First-principles data

Fe₃MgO₁₀P₂ in P2₁/c, No. 14; r2SCAN+U; crystallographic density Dx: 3.88 g cm⁻³; decomposition energy ΔEd (compound minus competing phases): 7 meV atom⁻¹
CrRh₆V in Fm-3m, No. 225; r2SCAN; crystallographic density Dx: 11.08 g cm⁻³; decomposition energy ΔEd (compound minus competing phases): 13 meV atom⁻¹; cohesion energy: 5.38 eV/atom; D(EF): 0.75 per eV per atom